formula  symmetry  system  theory  result
MnFe3  Pmma  +3% uniaxial strain along [100]  PBEsol  density of states N(E) averaged over approximately E<sub>F</sub> ± 0.2 eV 1.135 states/eV per atom; spin polarisation near the Fermi level 48.19 %; largest local spin magnetic moment μ<sub>spin</sub> 2.213 μ_B; strain energy E<sub>s</sub> 8.510 meV atom⁻¹; uniaxial stress (tension positive) 8.314 GPa
Li2Sn3GeTe6  C2/m  -  vdW-DF-cx  density of states N(E) averaged over approximately E<sub>F</sub> ± 0.4 eV 0.364 states/eV per atom
Sc3Te2S2  C2/m  -  N12  calculated bandgap 0.0 eV
Y4AuZn  P4/mmm  -1.2% biaxial strain in the (001) plane  BEEF-vdW  V/N 26 A^3/atom